First-principles data

Formula & System & Functional & Remark & Result \\
\hline
amorphous multicomponent oxide with In, Ga and Zn cations in a mole ratio of 1:4:1 & In atom (neighbours O at 2.04, 2.07, 2.08 and 2.08 Å; nearest metal Ga at 3.37 Å; 4.01 Å from the defect) at an O vacancy with one H 2.2 Å away (charge 0; as H on metal; the missing O was bonded to 3 Ga; the metals nearest to the vacant site are Ga at 1.6 Å, Ga at 1.7 Å, Ga at 2.4 Å, Ga at 3.7 Å and Ga at 3.7 Å) & LAK on r2SCAN geometries & a learned potential made the glass; this form is never the stable one in HSE06 & net s spin on the atom (in its PAW sphere) 0.000 electrons; net p spin on the atom (in its PAW sphere) 0.000 electrons; net d spin on the atom (in its PAW sphere) 0.000 electrons \\
amorphous multicomponent oxide with In, Ga and Zn cations in a mole ratio of 3:1:1 & O atom (neighbours Ga at 1.82 Å (which has 4 O), Ga at 2.04 Å (6 O), In at 2.17 Å (4 O); 4.14 Å from the defect) at an O vacancy holding one H (charge 0; as H on metal; the missing O was bonded to 2 In and 2 Zn; nearest metals Zn at 1.9 Å, In at 2.3 Å, In at 2.3 Å, Zn at 2.5 Å and Zn at 3.1 Å) & HSE06 on r2SCAN geometries & a learned potential made the glass; it may ionize in a larger cell; this form is never the stable one in HSE06 & net s spin on the atom (in its PAW sphere) 0.010 electrons; net p spin on the atom (in its PAW sphere) 0.056 electrons \\
non-crystalline InGaZnO4 & In atom (neighbours O at 2.07, 2.08, 2.08, 2.16 and 2.17 Å; nearest metal Ga at 3.05 Å; 2.6 Å from the defect) at an O vacancy holding one H (charge 0; as H on metal; the missing O was bonded to 3 In and 1 Zn; nearest metals Zn at 1.8 Å, In at 2.2 Å, In at 2.4 Å, In at 2.6 Å and Zn at 3.0 Å) & LAK on r2SCAN geometries & a learned potential made the glass; it may ionize in a larger cell; this form is never the stable one in HSE06 & net s spin on the atom (in its PAW sphere) 0.005 electrons; net p spin on the atom (in its PAW sphere) 0.002 electrons; net d spin on the atom (in its PAW sphere) 0.001 electrons \\
amorphous Ga-Zn oxide (Ga:Zn = 2:1) & Zn atom (neighbours O at 1.91, 1.94, 1.98 and 2.02 Å; nearest metal Zn at 2.94 Å; 4.19 Å from the defect) at an O vacancy (charge +1; the missing O was bonded to 2 Ga and 2 Zn; nearest metals Zn at 1.8 Å, Zn at 1.8 Å, Ga at 2.1 Å, Ga at 2.4 Å and Ga at 3.5 Å) & LAK on r2SCAN geometries & a learned potential made the glass; this form is never the stable one in HSE06 & net s spin on the atom (in its PAW sphere) 0.006 electrons; net p spin on the atom (in its PAW sphere) 0.004 electrons; net d spin on the atom (in its PAW sphere) 0.001 electrons \\
amorphous multicomponent oxide with In, Ga and Zn cations in a mole ratio of 1:3:6 & O atom (neighbours Ga at 1.90 Å (which has 3 O), Zn at 1.97 Å (4 O), Zn at 2.09 Å (5 O), Zn at 2.20 Å (4 O); 2.43 Å from the defect) at an O vacancy with one H 2.3 Å away (charge 0; as H on metal; the missing O was bonded to 1 Ga and 2 Zn; the metals nearest to the vacant site are Ga at 1.7 Å, Zn at 1.8 Å, Zn at 2.2 Å, Zn at 2.6 Å and Ga at 3.2 Å) & LAK on r2SCAN geometries & a learned potential made the glass; this form is never the stable one in HSE06 & net s spin on the atom (in its PAW sphere) 0.001 electrons; net p spin on the atom (in its PAW sphere) 0.035 electrons \\
amorphous oxide of Ga and Zn in the atomic ratio 5:1 & Ga atom (neighbours O at 1.85, 1.89, 1.92, 1.93 and 2.14 Å; nearest metal Ga at 2.90 Å; 6.91 Å from the defect) at an O vacancy holding one H (charge 0; as H on metal; the missing O was bonded to 2 Ga and 1 Zn; nearest metals Ga at 1.6 Å, Zn at 2.1 Å, Ga at 2.8 Å, Ga at 3.1 Å and Ga at 3.2 Å) & r2SCAN & a learned potential made the glass; this form is never the stable one in HSE06 & net s spin on the atom (in its PAW sphere) 0.006 electrons; net p spin on the atom (in its PAW sphere) 0.004 electrons; net d spin on the atom (in its PAW sphere) 0.001 electrons \\
amorphous oxide of In and Ga in the atomic ratio 2:1 & O atom (neighbours Ga at 1.82 Å (which has 4 O), In at 2.09 Å (6 O), In at 2.16 Å (4 O); 3.12 Å from the defect) at an O vacancy (charge +1; the missing O was bonded to 2 In and 1 Ga; nearest metals In at 2.0 Å, Ga at 2.0 Å, In at 2.0 Å, In at 3.5 Å and In at 3.9 Å) & HSE06 on r2SCAN geometries & a learned potential made the glass; the structure isn't a minimum in HSE06; it may ionize in a larger cell; this form is never the stable one in HSE06 & net s spin on the atom (in its PAW sphere) 0.009 electrons; net p spin on the atom (in its PAW sphere) 0.041 electrons \\
amorphous multicomponent oxide with In, Ga and Zn cations in a mole ratio of 4:2:3 & In atom (neighbours O at 2.09, 2.10, 2.11, 2.13 and 2.21 Å; nearest metal Zn at 2.97 Å; 5.12 Å from the defect) at an O vacancy holding one H (charge 0; as H on metal; the missing O was bonded to 1 In, 1 Ga and 2 Zn; nearest metals Zn at 1.8 Å, Ga at 1.9 Å, Zn at 2.1 Å, In at 2.6 Å and Zn at 3.3 Å) & r2SCAN & a learned potential made the glass; it may ionize in a larger cell; this form is never the stable one in HSE06 & net s spin on the atom (in its PAW sphere) 0.008 electrons; net p spin on the atom (in its PAW sphere) 0.002 electrons; net d spin on the atom (in its PAW sphere) 0.000 electrons \\
amorphous multicomponent oxide with In, Ga and Zn cations in a mole ratio of 3:2:1 & O atom (neighbours Ga at 1.85 Å (which has 3 O), Zn at 1.93 Å (4 O), In at 2.11 Å (5 O); 3.3 Å from the defect) at an O vacancy holding one H (charge 0; as H on metal; the missing O was bonded to 2 In, 1 Ga and 1 Zn; nearest metals Zn at 1.9 Å, Ga at 2.0 Å, In at 2.5 Å, In at 3.0 Å and In at 3.6 Å) & HSE06 on r2SCAN geometries & a learned potential made the glass; it may ionize in a larger cell; this form is never the stable one in HSE06 & net s spin on the atom (in its PAW sphere) 0.013 electrons; net p spin on the atom (in its PAW sphere) 0.045 electrons \\
amorphous In-Ga oxide (In:Ga = 1:5) & Ga atom (neighbours O at 1.81, 1.87, 1.88 and 1.89 Å; nearest metal Ga at 2.95 Å; 4.23 Å from the defect) at an O vacancy holding one H (charge 0; as H on metal; the missing O was bonded to 3 Ga; nearest metals Ga at 1.8 Å, Ga at 2.1 Å, Ga at 2.1 Å, In at 3.2 Å and Ga at 3.4 Å) & LAK on r2SCAN geometries & a learned potential made the glass; it may ionize in a larger cell; this form is never the stable one in HSE06 & net s spin on the atom (in its PAW sphere) 0.004 electrons; net p spin on the atom (in its PAW sphere) 0.003 electrons; net d spin on the atom (in its PAW sphere) 0.000 electrons \\
amorphous multicomponent oxide with In, Ga and Zn cations in a mole ratio of 2:1:1 & In atom (neighbours O at 2.04, 2.10, 2.13, 2.16 and 2.23 Å; nearest metal In at 3.04 Å; 4.28 Å from the defect) at an O vacancy (charge +1; the missing O was bonded to 2 In, 1 Ga and 1 Zn; nearest metals Ga at 2.2 Å, Zn at 2.2 Å, In at 2.4 Å, In at 2.7 Å and In at 3.2 Å) & r2SCAN & a learned potential made the glass; this form is never the stable one in HSE06 & net s spin on the atom (in its PAW sphere) 0.002 electrons; net p spin on the atom (in its PAW sphere) 0.000 electrons; net d spin on the atom (in its PAW sphere) 0.000 electrons \\
amorphous oxide of In and Ga in the atomic ratio 3:1 & In atom (neighbours O at 2.09, 2.14, 2.14, 2.18, 2.19 and 2.47 Å; nearest metal In at 3.24 Å; 4.74 Å from the defect) at an O vacancy with one H 3.4 Å away (charge 0; as H on metal; the missing O was bonded to 2 In and 1 Ga; the metals nearest to the vacant site are In at 2.0 Å, In at 2.1 Å, In at 3.4 Å, In at 3.5 Å and In at 3.7 Å) & HSE06 on r2SCAN geometries & a learned potential made the glass; this form is never the stable one in HSE06 & net s spin on the atom (in its PAW sphere) 0.002 electrons; net p spin on the atom (in its PAW sphere) 0.001 electrons; net d spin on the atom (in its PAW sphere) 0.001 electrons \\